Compound & Space group & Functional & Line resistivity at 8 nm linewidth and 300 K (square cross-section) [μΩ cm] \\
\hline
TiO & P$\bar{6}$2m, #189 & DFT-PBEsol & 56.3 \\
KBi2 & Fd-3m & DFT-PBEsol & 46.5 \\
ThPaPt2P2 & P-6m2 & DFT-PBEsol & 147.5 \\